Computed values

Calculations on (tert-butylimido)tris(dimethylamido)tantalum adsorbed on model SiOCH: methylated a-SiO2, 2.8 Si-CH3 nm⁻², 1.4 OH nm⁻² (1.45 nm² surface unit cell, gas-phase pressure of 10 Pa) with transition-state theory on r2SCAN+rVV10 (remark: not checked against measurements; one patch of a glass that a learned potential made; the slab may have a lower form) yield a log10 of the equilibrium fractional coverage of the molecular (non-dissociated) precursor state at 250 °C, ignoring its reactions of -8.8.